First-principles data

[rVV10] Ga₃Al₃TeSe₂S₃ (P31m, trigonal), biaxially strained by -1% in the (0001) plane (remark: without LO-TO splitting): highest zone-center phonon frequency = 406 cm-1
[HSE06] SnSb (R3m, rhombohedral), at the lattice parameters of BiSb (remark: without LO-TO splitting): highest zone-center phonon frequency = 118 cm-1
[HSE06] MgPb5SSe5 (P2/m) (remark: without LO-TO splitting): highest zone-center phonon frequency = 209 cm-1
[MACE-MPA-0 (machine-learned potential)] ordered Ga₀.₆Al₀.₄P₀.₄Sb₀.₆ (R3m, rhombohedral): formation energy = -0.25 eV/atom
[GGA-PBEsol] TaO (R3̄m, rhombohedral), pressure: 4 GPa: density of states within about 0.2 eV of the Fermi level = 0.419 states/eV per atom, mean Fermi velocity = 7.931 10⁵ m/s
[GGA-PBEsol] K₄Ca₄BiAs₃ (I4mm, tetragonal): mean electronic relative permittivity = 6.248, long-wavelength refractive index (mean over directions) = 2.500
[r²SCAN] ordered Mg₀.₂₅Cd₀.₇₅Ge₂ (R3̄m, rhombohedral): density = 5.897 g/cm³, mean distance to the nearest neighbour = 2.656 Å, lattice constant a = 7.880 Å, lattice constant c = 14.80 Å, mean distance from Mg to its 8 nearest neighbours = 2.942 Å, mean distance from Cd to its 8 nearest neighbours = 2.997 Å
[r2SCAN+rVV10] ScNiGe (P6̄2m, hexagonal): calculated band gap = 0.00 eV